compound	symmetry	method	result
Mg₆Al₇	R-3m, no. 166	r2SCAN	first-neighbor distance r(Al–Al) 2.68 Å; first-neighbor distance r(Mg–Mg) 2.85 Å; Mg–Al nearest-neighbor distance 2.98 Å
Ca2Zn2Ga	Immm	r2SCAN	first-neighbor distance r(Zn–Zn) 2.57 Å; Zn–Ga nearest-neighbor distance 2.60 Å; Ca–Zn nearest-neighbor distance 3.14 Å